{"compound": "a-HfO2/a-In3GaZn2O8 interface with a nearby oxygen vacancy", "system": "5.0 Å into the amorphous In3GaZn2O8 from interface 1, at a site bonded to 3 Ga + 1 Zn", "method": "TASK", "remark": "one site in one model; one charge is only metastable; the glass itself may hold the carrier; the defect moves or rebonds away from this site; a lower structure may be missing; the same calculation in HSE06 missed its lab check", "E(+2/0) − EV, with EV of amorphous In3GaZn2O8 [eV]": 2.36}